Calculated properties

PBEsol predicts that KGeTe (space group Cmcm, orthorhombic) has a net magnetic moment μ of 0.00 μ_B/atom.
r2SCAN predicts that CaCuSiH (space group P-6m2, hexagonal) has a calculated band-gap energy of 0.00 eV.